With r²SCAN, we obtain for SrRuAgP (#129) a ΔH_f of -0.71 eV per atom.
Calculations on BaPd2InAl (#129) with r²SCAN yield a ΔH_f of -0.71 eV per atom.
Calculations on La2NTe (#66) with r²SCAN+D3(BJ)-ATM yield a density of states within about 0.4 eV of the Fermi energy of 0.511 states/eV per atom.
With HSE06+D3(BJ), we obtain for a freestanding sheet of Ta2CrS6 (#12) (2-layer slab) a calculated bandgap of 0.00 eV.
With r²SCAN, we obtain for In3Ga2P4Sb (#8) an effective mass of electrons of 0.07 mₑ.
With r²SCAN, we obtain for the neutral point defect Sb_P (site 3 of 4) in Ga7P4Sb3 (#8) (42-atom simulation cell) a calculated E_LUMO − E_HOMO of 0.000 eV.
With HISS, we obtain for a (1 1 0)-oriented surface of LiBa2RuO6 (#225) (slab thickness = 8.5 Å) a largest local magnetic moment (spin contribution) of 0.791 Bohr magnetons.
With r²SCAN, we obtain for Ca4Bi4O8IBr3 (#8) (remark: doubtful: it includes the strain energy of another functional's geometry) a mixing energy relative to CaBiO2I and CaBiO2Br in the Cmcm structure of 3.191 meV per atom.